When the (101) surface of MgCdTe2 in Pm (ending in CdTe (out of MgCdTe2) over MgCdTe2, from the bulk band edges) is calculated with r²SCAN+rVV10, the CBM depth below vacuum is 3.36 eV.
We ran r²SCAN+rVV10 on monoclinic AgPdBr$_{4}$ in C2/c, no. 15 and found that its volume per atom is 25.8 Å^3/atom.
When P on O's site in monoclinic ZrO2 in P21/c (site 4e at 0.43 0.17 0.66) is calculated with DD-RSH-CAM (remark: further charges may be stable), the E(3+/+) - E$_{VBM}$ is 3.72 eV, the E$_{CBM}$ - E(3+/+) is 2.56 eV, the E(+/-) - E$_{VBM}$ is 4.21 eV and the E$_{CBM}$ - E(+/-) is 2.06 eV.
We ran r²SCAN with HSE06 band edges on vanadium at the Mg position in trigonal MgZnSeS in P3m1, no. 156 (in the growth that favours it most) and found that its defect formation energy of the +3 charge state for E$_{F}$ at the valence band edge is -0.81 eV, its defect formation energy of the +2 charge state for E$_{F}$ at the valence band edge is -0.99 eV, its defect formation energy of the +1 charge state for E$_{F}$ at the valence band edge is -0.77 eV, its defect formation energy of the 0 charge state for E$_{F}$ at the valence band edge is 1.14 eV and its defect formation energy of the -1 charge state for E$_{F}$ at the valence band edge is 4.58 eV.
We ran r²SCAN+rVV10 on a (110)-oriented surface of orthorhombic MgZnSe$_{2}$ in Pmc2$_{1}$, no. 26 (terminated by MgZnSe$_{2}$ over MgZnSe$_{2}$) and found that its filled surface-state level above E$_{v}$ is 0.13 eV and its half the trace of the surface stress tensor (tensile positive) is 0.1 N/m.
We ran HSE06 on a (10-10)-oriented surface of hexagonal beryllium oxide in P6$_{3}$/m, no. 176 (terminated by BeO over Be, from the bulk band edges) and found that its CBM depth below vacuum is 0.16 eV. Experiment gives BeO (P63mc) an electron affinity of 1.5 eV.
We ran r²SCAN with HSE06 band edges on F at the S position (FS) in orthorhombic yttrium(III) sulfide in Pnma, no. 62 (site 4c at 0.27 0.25 0.19, in the growth that favours it most) and found that its defect formation energy of the +1 charge state for E$_{F}$ at the valence band edge is -1.15 eV and its defect formation energy of the 0 charge state for E$_{F}$ at the valence band edge is 0.28 eV.
When a vacancy on the Zn sublattice neighboring a vacancy on the Zn sublattice (VZn–VZn) in cubic zinc telluride is calculated with HSE06 (remark: the host may rearrange around v_Zn–v_Zn(0); v_Zn–v_Zn can rearrange into a lower defect), the magnetic moment (q = 0) is 0 μ_B.
We ran r²SCAN with HSE06 band edges on Li at the Mg position (LiMg) in monoclinic Sr$_{2}$MgTeO$_{6}$ in C2/m, no. 12 and found that its ZPL of the conduction-band-to-defect transition (initial charge state 0) is 3.67 eV, its Franck–Condon relaxation energy on electron trapping by the 0 charge state is 1.40 eV, its average phonon energy ⟨ħω⟩ for electron trapping at a defect of charge 0 is 54 meV, its lower-bound estimate of the Huang–Rhys parameter S for electron trapping in charge state 0 is 25.8, its classical barrier for electron capture by multiphonon emission at a center of charge 0 is 0.93 eV and its emission peak energy for radiative electron capture in charge state 0 is 2.28 eV.
We ran HSE06 on Si on a lattice site (SiB) in alpha-rhombohedral boron (site 18h at 0.14 0.86 0.14) and found that its E(+/0) - E$_{VBM}$ is 1.15 eV, its E$_{CBM}$ - E(+/0) is 0.95 eV, its E(0/-) - E$_{VBM}$ is 1.68 eV and its E$_{CBM}$ - E(0/-) is 0.42 eV.
We ran HSE06 on Si at the In position neighboring Ti at the In position (SiIn–TiIn) in bixbyite indium(III) oxide in Ia-3, no. 206 and found that its complex binding energy (Fermi level at the host's own trapped hole's level, positive if bound) is 0.26 eV, its complex binding energy (E$_{F}$ = E$_{v}$ + E$_{g}$/2, positive if bound) is 0.14 eV, its complex binding energy (n-type limit, E$_{F}$ = E$_{c}$, positive if bound) is 0.14 eV and its complex binding energy (neutral defects, positive if bound) is 0.14 eV.
When monoclinic Ge$_{4}$SiS$_{6}$ in Cc, no. 9 is calculated with r²SCAN+rVV10, the E$_{hull}$ is 123 meV/atom, the cohesive energy per atom is 3.89 eV/atom and the density ρ is 3.26 g/cc.
When a dilute Al solute in CeZn3 in Pnma is calculated with r²SCAN (remark: it replaces Zn), the solution enthalpy at the solid solubility limit is -0.05 eV and the volume change is 3.3 Å³ per solute atom.
When a (110)-oriented surface of tetragonal Ti$_{2}$In$_{5}$ in P4/mbm, no. 127 (terminated by 2 In (out of TiIn$_{2}$) over Ti (out of TiIn$_{2}$) and 2 In) is calculated with r²SCAN, the sphere-integrated magnetic moment of the topmost titanium atoms is 1.03 μ_B.
We ran r²SCAN on a (211)-oriented surface of cubic Ir$_{3}$Si$_{7}$ in Im-3m, no. 229 (terminated by 2 Si over Ir$_{3}$Si$_{3}$) and found that its E$_{vac}$ − E$_{F}$ is 4.69 eV.
When a (10-11)-oriented surface of rhombohedral W$_{6}$Fe$_{7}$ in R-3m, no. 166 (terminated by a half-occupied layer of W over W and Fe) is calculated with r²SCAN, the E$_{vac}$ − E$_{F}$ is 4.64 eV.